Simulation summary

According to r2SCAN+rVV10, pseudomorphic Pd/Ti(0001) (remark: this method missed its lab check on wetting; the slab's magnetism may be an artefact) has a first-layer binding energy per atom with respect to isolated gas-phase atoms (positive if bound) of 5.62 eV and a burial energy per atom of the first monolayer, below the substrate's top layer of 0.52 eV.
According to rev-vdW-DF2, pseudomorphic Pt/Ir(110) (remark: the same calculation in r2SCAN+rVV10 missed its lab check on wetting; the program warned about an electronic state) has a first-layer binding energy per atom with respect to isolated gas-phase atoms (positive if bound) of 6.43 eV.
According to r2SCAN+rVV10, pseudomorphic Co/Re(0001) (remark: this method missed its lab check on wetting) has a first-layer binding energy per atom with respect to isolated gas-phase atoms (positive if bound) of 4.81 eV and a burial energy per atom of the first monolayer, below the substrate's top layer of 0.60 eV.
According to PBEsol, pseudomorphic Nb/Mg(0001) (remark: the same calculation in r2SCAN+rVV10 missed its lab check on wetting; the program warned about an electronic state) has a first-layer binding energy per atom with respect to isolated gas-phase atoms (positive if bound) of 5.81 eV.
At the r2SCAN+rVV10 level, pseudomorphic Co/Cu(100) (remark: this method missed its lab check on wetting) shows a first-layer binding energy per atom with respect to isolated gas-phase atoms (positive if bound) of 4.40 eV and a burial energy per atom of the first monolayer, below the substrate's top layer of -0.15 eV.
At the rev-vdW-DF2 level, a pseudomorphic Pt film on the bare TiN(100) surface (remark: the same calculation in r2SCAN+rVV10 missed its lab check on wetting; the program warned about an electronic state) shows a first-layer binding energy per atom with respect to isolated gas-phase atoms (positive if bound) of 5.15 eV.
At the RPBE level, pseudomorphic Pd/Rh(100) (remark: the same calculation in r2SCAN+rVV10 missed its lab check on wetting) shows a first-layer binding energy per atom with respect to isolated gas-phase atoms (positive if bound) of 3.43 eV and a burial energy per atom of the first monolayer, below the substrate's top layer of 0.60 eV.
According to PBEsol, pseudomorphic V/W(100) (remark: the same calculation in r2SCAN+rVV10 missed its lab check on wetting; the program warned about an electronic state) has a first-layer binding energy per atom with respect to isolated gas-phase atoms (positive if bound) of 6.78 eV.
At the r2SCAN+rVV10 level, pseudomorphic Pd on Al(111) (remark: this method missed its lab check on wetting) shows a first-layer binding energy per atom with respect to isolated gas-phase atoms (positive if bound) of 5.15 eV and a burial energy per atom of the first monolayer, below the substrate's top layer of -0.61 eV.
At the rev-vdW-DF2 level, pseudomorphic Pb/Nb(100) (remark: the same calculation in r2SCAN+rVV10 missed its lab check on wetting; the program warned about an electronic state) shows a first-layer binding energy per atom with respect to isolated gas-phase atoms (positive if bound) of 4.13 eV.
At the rev-vdW-DF2 level, pseudomorphic V/Fe(110) (remark: the same calculation in r2SCAN+rVV10 missed its lab check on wetting; the program warned about an electronic state) shows a first-layer binding energy per atom with respect to isolated gas-phase atoms (positive if bound) of 5.56 eV.